1. trigonal HfZrVN3 (P3m1): PET-MAD-S 1.6 (machine-learned potential) ΔE_f -1.68 eV per atom
2. Cs4ZnCl6 (Im-3m), +3% uniaxial strain along [001], other dimensions held: PBEsol energy relative to the unstrained structure 1.257 meV per atom, uniaxial stress (tension positive) 0.563 GPa
3. hexagonal ScVAlC (P-6m2): PET-OMat-S (machine-learned potential) cell volume per atom 14.4 Å^3/atom
4. tetragonal CdZnSe2 (P-4m2), +2% biaxial strain in the (001) plane: r2SCAN+rVV10 orientationally averaged effective hole mass (harmonic average) 0.264 mₑ
5. monoclinic Cu3Zn2Al5 (Cm), +1.2% uniaxial strain along [001]: PBEsol distance from Zn to its farthest first-shell neighbor 2.787 Å, mean strain normal to the load axis -0.434 %
6. orthorhombic NbRhCoAg (Pmmm), +3% biaxial strain in the (001) plane: WC DOS within ~0.2 eV of E_F 0.296 states/eV per atom, mean Fermi velocity ⟨v_F⟩ 3.531 10⁵ m/s
7. In8P7As (Cm), -3% biaxial strain in the (010) plane, other dimensions held: PBE+D3 calculated band gap 0.84 eV
8. TiSnSi2O8 (P-4m2): SevenNet-0 (machine-learned potential) cell volume per atom 21.9 Å^3/atom
9. rock-salt TiN (Fm-3m), +3% uniaxial strain along [001], other dimensions held: PBEsol DOS within ~0.2 eV of E_F 0.423 states/eV per atom, mean Fermi velocity ⟨v_F⟩ 7.012 10⁵ m/s, energy relative to the unstrained structure 13.85 meV per atom, uniaxial stress (tension positive) 15.85 GPa
10. rhombohedral Li2Co3VO8 (R-3m): r²SCAN magnetic moment per atom 0.00 μB/atom
11. CuAu-I ordered InGaAs2 (P-4m2), +1.5% biaxial strain in the (001) plane: PBE relative change in the (001) interplanar spacing -1.438 %
12. Co2Ni2SiGe3 (Pm): MACE-MPA-0 (machine-learned potential) (remark: without LO-TO splitting) ω_max(Γ) 333 cm-1
13. Sn2Ge2SeTe3 (Cm), +1.6% uniaxial strain along [001]: LDA m_e* 0.14 mₑ
14. cubic ZrN: LDA (VWN) DOS within ~0.2 eV of E_F 0.341 states/eV per atom, mean Fermi velocity ⟨v_F⟩ 10.01 10⁵ m/s
15. GaInPSb (Pmm2), +1% biaxial strain in the (001) plane: PBE cell length a 4.296 Å, b 4.359 Å, lattice parameter c 6.067 Å, ρ_calc 4.929 g cm⁻³, mean nearest-neighbor separation 2.570 Å, d_min(Ga–first shell) 2.498 Å
16. CuGaW2O8 (C2/c), -2% biaxial strain in the (100) plane: PBEsol cell volume per atom 10.5 Å^3/atom
17. rhombohedral Ga2NP (R3m): SevenNet-0 (machine-learned potential) cell volume per atom 16.7 Å^3/atom
18. orthorhombic AsTaSe4 (Cmmm): PW91 DOS within ~0.2 eV of E_F 0.262 states/eV per atom
19. PtSeTe (P3m1), -2.4% uniaxial strain along [11-20]: PBEsol cell length a 3.914 Å, lattice parameter c 4.996 Å, ρ_calc 10.23 g cm⁻³, mean nearest-neighbor separation 2.586 Å, d_min(Te–first shell) 2.636 Å, distance from Te to its farthest first-shell neighbor 2.650 Å
20. Sr3HfZr2O9 (P4/mmm): mBJ calculated lowest direct band-gap energy E_dir 4.780 eV
21. hexagonal Hf3Cu4As2 (P-62m): LDA DOS within ~0.2 eV of E_F 0.367 states/eV per atom
22. monoclinic Mn2STe (Pm), +0.75% uniaxial strain along [100]: PBE largest atomic spin magnetic moment 3.764 μB, energy relative to the unstrained structure 0.193 meV per atom, uniaxial stress (tension positive) 0.321 GPa
23. monoclinic AlPb (C2/m): r²SCAN calculated band gap 0.00 eV
24. tetragonal Fe6PtPd5 (P4/mmm), -0.8% uniaxial strain along [100]: PBE cell volume per atom 13.8 Å^3/atom